Computed values

With r²SCAN on HSE06 geometries, we obtain for a nearest-neighbor W_In–V_Zn pair in Ga1 In1 O4 Zn1 in P2/m (row-ordered Ga/Zn, charge state 0, S = 1/2, In site with 6 O neighbors at an average distance of 2.19 Å, approximately C1 symmetry) (remark: sensitive to the k-mesh) a combined contribution of all gallium atoms to the net spin magnetisation of 0.01 electrons, a combined contribution of all indium atoms to the net spin magnetisation of 0.05 electrons, a combined contribution of all oxygen atoms to the net spin magnetisation of 0.20 electrons, a combined contribution of all tungsten atoms to the net spin magnetisation of 0.73 electrons and a combined contribution of all zinc atoms to the net spin magnetisation of 0.01 electrons.

Calculations on substitutional vanadium on the Ga site in monoclinic Ga2O3 (charge 0, spin 1, on the Ga site with 6 O at a mean 2.00 Å, about Cs symmetry) with DFT-HSE06 yield a combined contribution of all gallium atoms to the net spin magnetisation of 0.03 electrons, a combined contribution of all oxygen atoms to the net spin magnetisation of 0.11 electrons and a combined contribution of all vanadium atoms to the net spin magnetisation of 1.86 electrons.

With DFT-HSE06, we obtain for a nearest-neighbor Ga_Zr–V_O pair in baddeleyite (ZrO2) (0 charge state, spin-1/2, at the O site with 3 Zr neighbors at an average distance of 2.09 Å, near-C1 symmetry) (remark: this charge is never the stable one) a combined contribution of all gallium atoms to the net spin magnetisation of 0.11 electrons, a combined contribution of all oxygen atoms to the net spin magnetisation of 0.33 electrons and a combined contribution of all zirconium atoms to the net spin magnetisation of 0.56 electrons.

Calculations on a nearest-neighbor Li_Ga–Sc_Ga pair in Ga1 N1 (q = -1, S = 1/2, approximately C1 symmetry) with r²SCAN on HSE06 geometries yield a combined contribution of all gallium atoms to the net spin magnetisation of -0.02 electrons, a combined contribution of all lithium atoms to the net spin magnetisation of 0.02 electrons, a combined contribution of all nitrogen atoms to the net spin magnetisation of 1.00 electrons and a combined contribution of all scandium atoms to the net spin magnetisation of 0.00 electrons.